First-principles data

Task: estimate the HSE06 result for Cs₂CaH₄ (I4/mmm, #139).
Answer: computed band gap 4.07 eV

Q: What does Boltzmann equation in PET-OMat, on a structure that the potential relaxed and DFT didn't give for Rb₂BiNi₃O₈ (P1̄, #2) (temperature: 300)?
A: The average lattice thermal conductivity at 300 K from the Boltzmann transport equation with a machine-learned potential is 1.49 W/m-K, the direction-averaged LTC in the isotopically pure limit at 300 K (MLP-based phonon BTE) is 1.49 W/m-K, the average fractional linewidth Γ/ω at T = 300 K from the phonon BTE with an ML potential is 2.60 %, the fractional contribution of the wave-like channel to κ_ph at T = 300 K from the BTE using a machine-learning potential (MLP) is 22.00 %, the 4-phonon scattering normalised by total scattering for heat-transporting modes at 300 K (phonon Boltzmann equation, MLFF) is 6.0 % and the phonon MFP at 50% of cumulative κ_L at 300 K from the Boltzmann transport equation with an MLIP is 8.0 nm.

Q: What does AMSET without the carriers' screening of phonons (r2SCAN's bands fitted to HSE06's, with spin-orbit coupling) give for Ba₃Al₂Sb₄ (Pnnm, #58) (temperature: 900, bands: hse06, carriers: holes, doping: 19)?
A: The hole mobility at 900 K (AMSET) is 15 cm²/Vs, the hole mobility μ_h at 900 K along the second-highest-mobility axis (AMSET) is 8 cm²/Vs, the fraction of hole scattering due to polar phonons in the pure crystal at 900 K is 92 %, the inverse hole lifetime due to polar phonons in the impurity-free crystal at 900 K is 211.0 per ps, the μ_p from AMSET at 900 K and 10¹⁹ holes/cm³ is 14 cm²/Vs and the electrical conductivity σ computed with AMSET for 10¹⁹ cm⁻³ hole doping at 900 K is 23 S/cm.

Q: What does r2SCAN give for Mn₄CuGa₂ (105) (I4/mmm, #139)?
A: The surface energy per unit area is 1.45 J m⁻².

Task: estimate the phonons at Γ and the response to a field (r2SCAN+rVV10) result for HgP₂ (Pna2₁, #33) (temperature: 600, bands: hse06, carriers: holes, doping: 19).
Answer: static dielectric constant ε_s (AMSET input) 15.1 and effective PO phonon energy ħω_PO 15 meV

Q: What does r2SCAN+U give for La₂NpO₄S (Amm2, #38)?
A: The mean atomic volume is 17.9 A^3/atom.

Q: What does r2SCAN give for MgZnGa (P6₃mc, #186)?
A: The mean atomic volume is 17.5 A^3/atom.

Q: What does r2SCAN give for the (0001) surface of Ba4Pt11In (R3m)?
A: The surface energy per unit area is 0.81 J m⁻².

Q: What does PBEsol give for La₆Ga₂₄Sb₂₉ (P3̄m1, #164)?
A: The K_0 is 51 GPa.

Q: What does HSE06 give for PtSiS (Pbca, #61)?
A: The computed band gap is 1.87 eV.

Q: What does r2SCAN give for the (100) face of BeH₂ (beryllium hydride) (I4̄2d, #122)?
A: The surface energy per unit area is 0.40 J m⁻².

Q: What does r2SCAN's bands fitted to HSE06's (with spin-orbit coupling) give for WC-type tantalum arsenide?
A: The HSE06+SOC band gap of the bands used (negative for band overlap) is -0.27 eV.